Simulation summary

| crystal | space group | system | method | result |
|---|---|---|---|---|
| ScInAlN3 | P3m1 | - | PBEsol | elastic constant C33 439.1 GPa; elastic constant C44 112.4 GPa |
| KNbO3 | Pm-3m | +2% biaxial strain in the (001) plane, other dimensions held | HSE06@PBE | calculated band gap 3.3 eV |
| ordered Ge₀.₈₁₂₅Si₀.₁₈₇₅ | Cm | -1% uniaxial strain along [010] | Tersoff (force field) | volume 22 Å³ per atom |
| TiCl2 | P-3m1 | at 0.5 GPa | HSE06 | calculated band gap 0.0 eV |